When titanium substituting for hafnium in o-HfO₂ [Pca2₁] is calculated with DD-RSH-CAM (remark: this method missed its lab check on levels), the emission bandwidth at 300 K for hole capture by a center of charge -1 is 0.71 eV.

When Co on Al's site in alpha-Al2O3 [R-3c] is calculated with DD-RSH-CAM (remark: this method missed its lab check on levels), the PL band width W(300 K) for electron capture by the 0 state is 0.85 eV.

When an interstitial titanium atom in 4H-SiC is calculated with DD-RSH-CAM (remark: a lower state may be missing; this method missed its lab check on levels), the emission bandwidth at 300 K for hole capture by a center of charge +1 is 0.42 eV.

When interstitial Cr in zinc-blende InP [F-43m] is calculated with DD-RSH-CAM (remark: a lower state may be missing; a charge may not be stable; this method missed its lab check on levels), the PL band width W(300 K) for electron capture by the +2 state is 0.26 eV.

We ran DFT-HSE06 on an interstitial ruthenium atom in zinc-blende AlP (remark: a lower state may be missing; this method missed its lab check on levels) and found that its emission bandwidth at 300 K for hole capture by a center of charge 0 is 0.30 eV.

When sodium substituting for silicon in GeSi₃ [P4̄m2] (an ordered alloy, on the 2g site with 2 Si + 2 Ge neighbours at a mean 2.38 Å) is calculated with DD-RSH-CAM (remark: this method missed its lab check on levels), the PL band width W(300 K) for electron capture by the +1 state is 0.20 eV.

When an interstitial tungsten atom in monoclinic As₂Se₃ [P2₁/c] is calculated with DFT-HSE06 (remark: a lower state may be missing; this method missed its lab check on levels), the PL band width W(300 K) for electron capture by the +1 state is 0.22 eV.

We ran DD-RSH-CAM on boron substituting for silicon in zircon-type HfSiO₄ (remark: this method missed its lab check on levels) and found that its PL band width W(300 K) for electron capture by the 0 state is 0.89 eV.

We ran DFT-HSE06 on molybdenum substituting for titanium in tetragonal TiBaO₃ [P4mm] (remark: the perfect host is probably unstable at 0 K) and found that its emission bandwidth at 300 K for hole capture by a center of charge +1 is 0.73 eV.

When an interstitial silver atom in diamond (C) is calculated with DFT-HSE06 (remark: a lower state may be missing; not converged with the cell's size; this method missed its lab check on levels), the PL band width W(300 K) for electron capture by the +1 state is 0.54 eV.

We ran DFT-HSE06 on Au on B's site in h-BN [P63/mmc] and found that its emission bandwidth at 300 K for hole capture by a center of charge -1 is 0.51 eV.

When interstitial Fe in B-Ta2O5 [C2/c] is calculated with DFT-HSE06 (remark: a lower state may be missing; this method missed its lab check on levels), the emission bandwidth at 300 K for hole capture by a center of charge +2 is 0.72 eV.